r2SCAN meta-GGA gives Ga$_2$Nb (space group Cmmm) an E$_f$ of -0.33 eV per atom. r2SCAN+rVV10 predicts that Be$_2$Se$_3$Zn (space group Cmc2$_1$) has a cell volume per atom of 18.7 Å³/atom.